Computed values

orthorhombic ordered Sn₀.₁₂₅Si₀.₈₇₅ (space group Amm2, #38), on the lattice of GeSi7
functional: HSE06
calculated direct band gap: 0.705 eV

trigonal Cs₃RbNa₂P₂ (space group P3m1, #156)
functional: HSE06
remark: doubtful: it relaxed to a cell whose proportions differ from the given one's by over 8%
calculated direct band gap: 0.782 eV

tetragonal Au₂CdSiTe₄ (space group I-42m, #121)
functional: PBE0
calculated direct band gap: 0.982 eV

cubic KNa₂P (space group Fm-3m, #225)
functional: MN15
calculated direct band gap: 2.714 eV

half-Heusler HfRhBi
functional: LDA (VWN)
remark: doubtful: the gap is so narrow that the bands may be crossed or inverted
calculated direct band gap: 0.114 eV

geikielite (MgTiO3) (space group R-3), +3% biaxial strain in the (11-20) plane, other dimensions held
functional: LDA
calculated direct band gap: 3.493 eV
measured: unstrained MgTiO3 (geikielite, R-3): band gap 3.7 eV

orthorhombic CaCdZn₂S₄ (space group Amm2, #38)
functional: LDA
calculated direct band gap: 1.490 eV

rhombohedral MnPtO₃ (space group R-3, #148)
functional: vdW-DF2
calculated direct band gap: 1.101 eV